## amorphous oxide of Ga and Zn in the atomic ratio 1:1, O atom (bonded to 1 Ga and 3 Zn; 3.50 Å from the defect) at an O vacancy holding two H (charge +2; as one H on metal and a hydroxyl; the missing O was bonded to 2 Ga and 2 Zn; nearest metals Ga at 1.8 Å, Zn at 2.6 Å, Zn at 2.9 Å, Ga at 3.0 Å and Zn at 3.1 Å)
HSE06 on r2SCAN geometries results
remark: such values missed their lab check; a learned potential made the glass
oxygen-17 quadrupolar coupling C_Q: 2.02 MHz

## InGaZnO₄ (amorphous), O atom (bonded to 2 In and 2 Zn; 3.37 Å from the defect) at an O vacancy (charge +2; the missing O was bonded to 2 In, 1 Ga and 1 Zn; nearest metals In at 2.3 Å, In at 2.3 Å, Zn at 2.5 Å, Ga at 2.9 Å and Ga at 3.2 Å)
LAK on r2SCAN geometries results
remark: such values missed their lab check; a learned potential made the glass
oxygen-17 quadrupolar coupling C_Q: 3.04 MHz

## amorphous In-Ga-Zn-O (In:Ga:Zn = 1:1:4), O atom (of a hydroxyl; neighbours Zn at 2.01 Å (which has 4 O), Zn at 2.09 Å (5 O), In at 2.21 Å (6 O); H at 0.974 Å; 0.97 Å from the defect) at interstitial H (charge +1; as a hydroxyl; nearest metals Zn at 2.3 Å, Zn at 2.5 Å, Zn at 2.5 Å, In at 2.6 Å and Ga at 2.7 Å)
r²SCAN results
remark: such values missed their lab check; a learned potential made the glass
oxygen-17 quadrupolar coupling C_Q: -4.72 MHz
quadrupolar asymmetry parameter η_Q: 0.43

## amorphous In-Ga-Zn-O (In:Ga:Zn = 2:2:1), O atom (bonded to 4 In; to 2 In and 1 Zn without the defect; 3.47 Å from the defect) at interstitial H (charge -1; as a hydroxyl; nearest metals In at 2.5 Å, Zn at 2.5 Å, In at 2.9 Å, Zn at 3.0 Å and In at 3.2 Å)
LAK on r2SCAN geometries results
remark: such values missed their lab check; a learned potential made the glass; metals trap two of the electrons, and in HSE06 such forms are almost never as stable as charge +1; includes a lasting rearrangement of the glass
oxygen-17 quadrupolar coupling C_Q: -1.40 MHz

## amorphous oxide of Ga and Zn in the atomic ratio 5:1, O atom (bonded to 3 Ga; 2.80 Å from the defect) at interstitial H (charge -1; as a hydroxyl; nearest metals Ga at 2.4 Å, Ga at 2.4 Å, Zn at 2.9 Å, Ga at 2.9 Å and Ga at 3.3 Å)
r²SCAN results
remark: such values missed their lab check; a learned potential made the glass; metals trap two of the electrons, and in HSE06 such forms are almost never as stable as charge +1
oxygen-17 quadrupolar coupling C_Q: 4.79 MHz
quadrupolar asymmetry parameter η_Q: 0.80

## amorphous In-Ga-Zn-O (In:Ga:Zn = 4:2:3), O atom (bonded to 1 In and 3 Zn; 3.94 Å from the defect) at interstitial H (charge +1; as a hydroxyl; nearest metals Zn at 2.3 Å, Zn at 2.4 Å, In at 2.7 Å, In at 2.8 Å and Ga at 2.9 Å)
HSE06 on r2SCAN geometries results
remark: such values missed their lab check; a learned potential made the glass; the structure isn't a minimum in HSE06; includes a lasting rearrangement of the glass
oxygen-17 quadrupolar coupling C_Q: -1.48 MHz

## amorphous In-Ga-Zn-O (In:Ga:Zn = 1:1:2), O atom (bonded to 2 In, 1 Ga and 1 Zn; 3.38 Å from the defect) at an O vacancy holding two H (charge 0; as two H on metals; the missing O was bonded to 2 In and 2 Zn; nearest metals Zn at 1.8 Å, In at 2.2 Å, In at 2.4 Å, Zn at 3.0 Å and Ga at 3.4 Å)
HSE06 on r2SCAN geometries results
remark: such values missed their lab check; a learned potential made the glass; the sign means little, as η is near 1
oxygen-17 quadrupolar coupling C_Q: -2.29 MHz

## amorphous In-Ga-Zn-O (In:Ga:Zn = 5:1:3), O atom (bonded to 3 In and 1 Zn; 3.83 Å from the defect) at interstitial H (charge +1; as a hydroxyl; nearest metals Zn at 2.3 Å, Zn at 2.6 Å, In at 2.6 Å, In at 2.6 Å and Ga at 2.8 Å)
r²SCAN results
remark: such values missed their lab check; a learned potential made the glass
oxygen-17 quadrupolar coupling C_Q: -2.26 MHz
quadrupolar asymmetry parameter η_Q: 0.53

## amorphous In-Ga-Zn-O (In:Ga:Zn = 10:1:1), O atom (bonded to 3 In and 1 Ga; 2.83 Å from the defect) at interstitial H (charge -1; as a hydroxyl; nearest metals In at 2.6 Å, Ga at 2.7 Å, In at 2.7 Å, In at 3.1 Å and Zn at 3.2 Å)
r²SCAN results
remark: such values missed their lab check; a learned potential made the glass; metals trap two of the electrons, and in HSE06 such forms are almost never as stable as charge +1; includes a lasting rearrangement of the glass
oxygen-17 quadrupolar coupling C_Q: -2.39 MHz
quadrupolar asymmetry parameter η_Q: 0.64

## amorphous In-Ga-Zn-O (In:Ga:Zn = 1:3:2), O atom (bonded to 1 In and 2 Ga at 1.86 to 2.18 Å), quenched structure 3, no defects
LAK on r2SCAN geometries results
remark: such values missed their lab check; a learned potential made the glass
oxygen-17 quadrupolar coupling C_Q: 4.23 MHz

## amorphous In-Ga-Zn-O (In:Ga:Zn = 2:1:2), O atom (bonded to 3 In at 2.07 to 2.13 Å), quenched structure 4, no defects
r2SCAN with semicore states results
remark: such values missed their lab check; a learned potential made the glass; the sign means little, as η is near 1
oxygen-17 quadrupolar coupling C_Q: 4.93 MHz

## amorphous oxide of In and Zn in the atomic ratio 1:2, O atom (bonded to 3 Zn; 3.77 Å from the defect) at interstitial H (charge -1; as a hydroxyl; nearest metals Zn at 2.5 Å, Zn at 2.5 Å, In at 2.5 Å, Zn at 2.6 Å and Zn at 2.8 Å)
LAK on r2SCAN geometries results
remark: such values missed their lab check; a learned potential made the glass; metals trap two of the electrons, and in HSE06 such forms are almost never as stable as charge +1; the sign means little, as η is near 1
oxygen-17 quadrupolar coupling C_Q: 2.90 MHz

## amorphous In-Ga oxide (In:Ga = 1:2), O atom (bonded to 2 In and 2 Ga at 1.94 to 2.21 Å), defect-free, quenched sample 1
LAK on r2SCAN geometries results
remark: such values missed their lab check; a learned potential made the glass
oxygen-17 quadrupolar coupling C_Q: 1.73 MHz

## Ga₂O₃ (amorphous), O atom (bonded to 2 Ga; to 4 Ga without the defect; 1.98 Å from the defect) at an O vacancy (charge +2; the missing O was bonded to 4 Ga; nearest metals Ga at 1.9 Å, Ga at 2.1 Å, Ga at 2.4 Å, Ga at 2.6 Å and Ga at 3.1 Å)
LAK on r2SCAN geometries results
remark: such values missed their lab check; a learned potential made the glass
oxygen-17 quadrupolar coupling C_Q: 4.67 MHz

## amorphous oxide of In and Zn in the atomic ratio 1:1, O atom (bonded to 3 In and 1 Zn; 3.57 Å from the defect) at an O vacancy (charge +2; the missing O was bonded to 3 In and 2 Zn; nearest metals In at 2.0 Å, In at 2.4 Å, Zn at 2.5 Å, Zn at 2.7 Å and In at 2.7 Å)
HSE06 on r2SCAN geometries results
remark: such values missed their lab check; a learned potential made the glass
oxygen-17 quadrupolar coupling C_Q: -2.13 MHz

## amorphous oxide of In and Ga in the atomic ratio 1:5, O atom (bonded to 3 Ga; 3.85 Å from the defect) at interstitial H (charge -1; as a hydroxyl; nearest metals Ga at 2.3 Å, Ga at 2.4 Å, In at 2.6 Å, Ga at 2.8 Å and Ga at 3.0 Å)
LAK on r2SCAN geometries results
remark: such values missed their lab check; a learned potential made the glass; metals trap two of the electrons, and in HSE06 such forms are almost never as stable as charge +1
oxygen-17 quadrupolar coupling C_Q: 4.60 MHz

## amorphous oxide of In and Ga in the atomic ratio 3:1, O atom (bonded to 4 In; 3.89 Å from the defect) at an O vacancy (charge +2; the missing O was bonded to 3 In; nearest metals In at 2.3 Å, In at 2.4 Å, In at 2.5 Å, In at 2.8 Å and Ga at 3.7 Å)
LAK on r2SCAN geometries results
remark: such values missed their lab check; a learned potential made the glass; the sign means little, as η is near 1
oxygen-17 quadrupolar coupling C_Q: -1.92 MHz

## amorphous In-Ga-Zn oxide (In:Ga:Zn = 1:3:6), O atom (bonded to 1 In, 1 Ga and 1 Zn at 1.80 to 2.02 Å), defect-free, quenched sample 3
LAK on r2SCAN geometries results
remark: such values missed their lab check; a learned potential made the glass
oxygen-17 quadrupolar coupling C_Q: 3.87 MHz

## amorphous In-Ga-Zn oxide (In:Ga:Zn = 2:1:1), O atom (bonded to 3 In and 1 Zn; 2.94 Å from the defect) at interstitial H (charge +1; as a hydroxyl; nearest metals In at 2.6 Å, Ga at 2.6 Å, In at 2.7 Å, Ga at 2.8 Å and In at 2.8 Å)
HSE06 on r2SCAN geometries results
remark: such values missed their lab check; a learned potential made the glass; the sign means little, as η is near 1
oxygen-17 quadrupolar coupling C_Q: 1.68 MHz

## amorphous oxide of Ga and Zn in the atomic ratio 1:5, O atom (bonded to 1 Ga and 2 Zn; to 1 Ga and 3 Zn without the defect; 3.91 Å from the defect) at an O vacancy (charge +2; the missing O was bonded to 4 Zn; nearest metals Zn at 2.3 Å, Zn at 2.7 Å, Zn at 2.8 Å, Zn at 3.4 Å and Zn at 3.7 Å)
r²SCAN results
remark: such values missed their lab check; a learned potential made the glass
oxygen-17 quadrupolar coupling C_Q: -4.09 MHz
quadrupolar asymmetry parameter η_Q: 0.85

## amorphous In-Ga-Zn-O (In:Ga:Zn = 3:1:1), O atom (bonded to 2 In and 2 Zn at 1.96 to 2.18 Å), quenched structure 4, no defects
LAK on r2SCAN geometries results
remark: such values missed their lab check; a learned potential made the glass
oxygen-17 quadrupolar coupling C_Q: 1.79 MHz

## In₂O₃ (amorphous), O atom (bonded to 4 In; 3.80 Å from the defect) at interstitial H (charge -1; as H on metal; nearest metals In at 2.0 Å, In at 2.0 Å, In at 2.6 Å, In at 2.8 Å and In at 3.4 Å)
r²SCAN results
remark: such values missed their lab check; a learned potential made the glass; usually not the lowest form at this charge
oxygen-17 quadrupolar coupling C_Q: 2.78 MHz
quadrupolar asymmetry parameter η_Q: 0.88

## amorphous In-Ga-Zn-O (In:Ga:Zn = 1:2:1), O atom (bonded to 1 In, 1 Ga and 1 Zn; 3.84 Å from the defect) at interstitial H (charge -1; as a hydroxyl; nearest metals Ga at 2.5 Å, Ga at 2.6 Å, Ga at 2.9 Å, Ga at 3.0 Å and Zn at 3.2 Å)
r²SCAN results
remark: such values missed their lab check; a learned potential made the glass; metals trap two of the electrons, and in HSE06 such forms are almost never as stable as charge +1
oxygen-17 quadrupolar coupling C_Q: 4.68 MHz
quadrupolar asymmetry parameter η_Q: 0.35

## amorphous In-Ga-Zn-O (In:Ga:Zn = 1:4:1), O atom (bonded to 4 Ga; 2.84 Å from the defect) at interstitial H (charge -1; as a hydroxyl; nearest metals Ga at 2.6 Å, In at 2.7 Å, In at 2.8 Å, In at 2.9 Å and Zn at 2.9 Å)
r²SCAN results
remark: such values missed their lab check; a learned potential made the glass; metals trap two of the electrons, and in HSE06 such forms are almost never as stable as charge +1; includes a lasting rearrangement of the glass
oxygen-17 quadrupolar coupling C_Q: 4.19 MHz
quadrupolar asymmetry parameter η_Q: 0.17

## amorphous In-Ga-Zn oxide (In:Ga:Zn = 5:1:6), O atom (bonded to 1 In and 3 Zn; 3.13 Å from the defect) at an O vacancy holding two H (charge +2; as one H on metal and a hydroxyl; the missing O was bonded to 1 In, 1 Ga and 1 Zn; nearest metals Zn at 1.7 Å, Ga at 2.0 Å, In at 2.8 Å, Zn at 3.3 Å and Zn at 3.3 Å)
r²SCAN results
remark: such values missed their lab check; a learned potential made the glass
oxygen-17 quadrupolar coupling C_Q: 1.94 MHz
quadrupolar asymmetry parameter η_Q: 0.89

## amorphous In-Ga oxide (In:Ga = 1:1), O atom (bonded to 2 In and 1 Ga; 3.23 Å from the defect) at interstitial H (charge +1; as a hydroxyl; nearest metals Ga at 2.4 Å, In at 2.7 Å, In at 2.8 Å, Ga at 3.1 Å and Ga at 3.3 Å)
LAK on r2SCAN geometries results
remark: such values missed their lab check; a learned potential made the glass
oxygen-17 quadrupolar coupling C_Q: 4.80 MHz

## amorphous In-Ga-Zn-O (In:Ga:Zn = 4:1:1), O atom (bonded to 2 In and 1 Ga; 2.79 Å from the defect) at an O vacancy holding two H (charge +2; as one H on metal and a hydroxyl; the missing O was bonded to 3 In and 1 Ga; nearest metals In at 2.2 Å, In at 2.2 Å, In at 2.3 Å, Ga at 2.4 Å and In at 3.1 Å)
LAK on r2SCAN geometries results
remark: such values missed their lab check; a learned potential made the glass
oxygen-17 quadrupolar coupling C_Q: 4.50 MHz

## amorphous oxide of In and Zn in the atomic ratio 1:3, O atom (bonded to 1 In and 2 Zn; 3.60 Å from the defect) at interstitial H (charge +1; as a hydroxyl; nearest metals Zn at 2.5 Å, In at 2.6 Å, Zn at 2.6 Å, Zn at 2.6 Å and Zn at 2.6 Å)
r²SCAN results
remark: such values missed their lab check; a learned potential made the glass
oxygen-17 quadrupolar coupling C_Q: 4.79 MHz
quadrupolar asymmetry parameter η_Q: 0.44

## amorphous oxide of Ga and Zn in the atomic ratio 1:2, O atom (bonded to 2 Ga and 2 Zn at 1.92 to 2.24 Å), quenched structure 1, no defects
LAK on r2SCAN geometries results
remark: such values missed their lab check; a learned potential made the glass
oxygen-17 quadrupolar coupling C_Q: -3.02 MHz

## amorphous In-Ga-Zn-O (In:Ga:Zn = 3:1:2), O atom (bonded to 2 In and 2 Zn; 3.52 Å from the defect) at an O vacancy holding one H (charge -1; as H on metal; the missing O was bonded to 1 In, 1 Ga and 2 Zn; nearest metals Zn at 1.9 Å, Ga at 1.9 Å, Zn at 2.4 Å, In at 3.2 Å and Ga at 3.4 Å)
HSE06 on r2SCAN geometries results
remark: such values missed their lab check; a learned potential made the glass; it may ionize in a larger cell; metals trap two of the electrons, and in HSE06 such forms are almost never as stable as charge +1
oxygen-17 quadrupolar coupling C_Q: -1.66 MHz